Computed values

formula; space group; case; functional; remark; substitutional energy [eV]
WTiSi3C5; P3m1; B substituting for C (next to 1 Si and 3 Ti), 1 in 20; GAM; doubtful: the cells may differ in a second way, such as a distortion that only some of them made, so their differences needn't come from the stated change; 1.61
Ca3NiGa3; P-1; point defect Fe_Ni, 1-in-4 replacement; r2SCAN meta-GGA; doubtful; 1.02
MgIrP; P21/c; Fe substituting for Ir, 1 in 8; r2SCAN meta-GGA; -; 1.38
LaAu6Si2; P4/mmm; point defect In_Si, 1-in-8 replacement; r2SCAN meta-GGA; -; 0.30
Cu2CdGeTe4; I-42m; point defect Au_Cu, 1-in-8 replacement; HSE06 hybrid DFT; doubtful: it includes the strain energy of another functional's geometry; 0.43
RbK2TlCl4; P2/m; S substituting for Cl (next to 3 K, 1 Rb and 2 Tl), 1 in 16; MACE-MPA-0 (machine-learned potential); -; 2.58
FrYO2; P63/mmc; point defect F_O, 1-in-16 replacement; r2SCAN meta-GGA; -; 0.30
parkerite-type Ni3Bi2Se2; -; point defect Pt_Ni (site 1 of 3), 1-in-12 replacement; HSE06 hybrid DFT; -; -0.20
FrMnSb; P4/nmm; point defect Ge_Sb, 1-in-8 replacement; HSE06 hybrid DFT; -; 1.78
Sr3In7Ga4; P-1; Hg substituting for In (5-fold site), 1 in 14; HSE06 hybrid DFT; -; -0.08
Ga3Al5P2As6; R3m; point defect Mg_Al (site 4 of 5), 1-in-15 replacement; PET-OMAD-S (machine-learned potential); -; 0.62
pyrochlore Mn2Sb2O7; -; point defect S_O (4-fold site), 1-in-28 replacement; r2SCAN meta-GGA; "not the ground state; doubtful"; 1.08
tetragonal ZrO2; -; point defect Re_Zr, 1-in-16 replacement; r2SCAN meta-GGA; -; 8.44
alpha-AgGaO2; R-3m; point defect Pd_Ga, 1-in-7 replacement; r2SCAN meta-GGA; -; 4.49
TiRhPtAu; I-4m2; point defect Ga_Au, 1-in-8 replacement; rMS-RPBEl; doubtful: it includes the strain energy of another functional's geometry; -1.46
MnNi6Ga; P4/mmm; Cu substituting for Ni (next to 4 Mn and 8 Ni), 1 in 24; r2SCAN+rVV10; doubtful: it includes the strain energy of another functional's geometry; 0.26
1T-HfTe2; P-3m1; point defect Ru_Hf, 1-in-9 replacement; r2SCAN+rVV10; -; 3.07
Ba2ZnBi2; Cmc21; point defect Te_Bi (8-fold site), 1-in-12 replacement; r2SCAN+D3(BJ); doubtful; -1.26
arsenopyrite-type IrN2; -; point defect As_N (site 1 of 2), 1-in-32 replacement; PET-OMat-S (machine-learned potential); doubtful: the cell isn't fully relaxed; 2.22
rhombohedral Ni3C; -; point defect Ir_Ni, 1-in-24 replacement; GAM; doubtful: it includes the strain energy of another functional's geometry; 0.20
YNiAl5; P4/mmm; point defect Hf_Y, 1-in-4 replacement; optB86b-vdW; doubtful: it includes the strain energy of another functional's geometry; 0.35
BaGa4; I4/mmm; point defect Sr_Ba, 1-in-5 replacement; r2SCAN meta-GGA; -; 0.18
CsLiMgS2; C2/m; point defect Br_S (5-fold site), 1-in-12 replacement; DFT (PBEsol); doubtful; 1.59
Sc2C; P-3m1; point defect Sb_Sc, 1-in-18 replacement; TM; -; 1.33
Hf5Te4; I4/m; point defect In_Hf (13-fold site), 1-in-15 replacement; r2SCAN+SOC; doubtful: it includes the strain energy of another functional's geometry; 1.75
SiC2N4; Pn-3m; point defect Co_C, 1-in-16 replacement; DFT (PBEsol); -; 4.62
La3InO; R-3m; point defect Ge_In, 1-in-7 replacement; PET-OMAD-S (machine-learned potential); -; -0.23
Y2Ni12P7; P-6; S substituting for P (3-fold site), 1 in 14; GAM; doubtful: it includes the strain energy of another functional's geometry; 1.39
fluorite-type CoSi2; -; point defect W_Si, 1-in-16 replacement; DFT (PBEsol); -; 1.14
CaZnSbH; R-3m; point defect Ge_Sb, 1-in-8 replacement; HSE06 hybrid DFT; doubtful: it includes the strain energy of another functional's geometry; 1.32
V2MoMn; P4/mmm; Re substituting for Mn, 1 in 8; r2SCAN meta-GGA; -; -0.89
ScSbSe3; -; Ge substituting for Sb in a sheet, 1 in 4; DFT-LDA; doubtful: it includes the strain energy of another functional's geometry; 0.20